Computed values

rev-vdW-DF2 predicts that the reaction Cu(P(CH3)3)(Cp)* → Cu(Cp)* + P(CH3)3* on Al/Cu-terminated η2-CuAl(001) (axes b < c < a) has a Cu-P distance in the transition state (breaking bond) of 2.59 Å, a magnitude of the transition state's imaginary frequency (rigid slab) of 58 cm-1, a net Bader charge on the adsorbate in the transition state of -0.85 e and a zero-point correction to the forward barrier of -0.01 eV.